Simulation summary

Task: estimate the PET-MAD-S 1.6 (machine-learned potential) result for Zn2Hg2S3Te (R3m).
Answer: bulk modulus 56 GPa

Task: estimate the BLYP result for CsIF2 (P63/mmc).
Answer: bulk modulus 13 GPa

Task: estimate the SevenNet-l3i5 (machine-learned potential) result for Li2TlNbO4 (I-42m).
Answer: bulk modulus 44 GPa

Task: estimate the PET-OMat-S (machine-learned potential) result for PbGe7SeTe7 (Cm).
Answer: bulk modulus 30 GPa

Task: estimate the PET-MAD-S 1.6 (machine-learned potential) result for Be2Mg3SSe4 (I-4m2).
Answer: bulk modulus 58 GPa

Q: What does r2SCAN meta-GGA give for MgNa2SnS4 (I-4) (using the MgNa2SnSe4 cell parameters)?
A: The bulk modulus is 16 GPa.

Task: estimate the DFT (PBEsol) result for URh2Si2 (P4/nmm).
Answer: bulk modulus 191 GPa

Q: What does MACE-MPA-0 (machine-learned potential) give for VWAs2 (Pmc21)?
A: The bulk modulus is 170 GPa.

Task: estimate the PET-OMat-S (machine-learned potential) result for Sc3S4 (C2/m).
Answer: bulk modulus 62 GPa

Task: estimate the HSE06 hybrid DFT result for La3RhTe2 (I4/mmm).
Answer: bulk modulus 54 GPa

Task: estimate the PET-OMAD-S (machine-learned potential) result for InGaAl4Sb4P2 (Cm).
Answer: bulk modulus 56 GPa

Q: What does SevenNet-l3i5+D3(BJ) (machine-learned potential) give for C4H9Cl2F3O3PTeSb (P21/c)?
A: The bulk modulus is 11 GPa.

Task: estimate the PET-OMat-S (machine-learned potential) result for AlWMo2Co12 (P-6m2).
Answer: bulk modulus 210 GPa

Q: What does SevenNet-l3i5 (machine-learned potential) give for TiInF6 (R-3) (remark: doubtful: it relaxed to a cell whose proportions differ from the given one's by over 8%)?
A: The bulk modulus is 44 GPa.

Task: estimate the PET-OMat-S (machine-learned potential) result for Hf3ZrC2S2 (P-6m2) (P-6m2 configuration, 20% heteroatomic pairs).
Answer: bulk modulus 162 GPa

Q: What does PET-OMat-S (machine-learned potential) give for Ag2ZnGeSe2Te2 (C2)?
A: The bulk modulus is 43 GPa.